DFT results

* monoclinic Bi₂Se₃ [C2/c]: rev-vdW-DF2 interlayer sliding barrier 0.70 meV/Å², sliding barrier ΔE_slide (larger value if there are two inequivalent gaps) 0.70 meV/Å²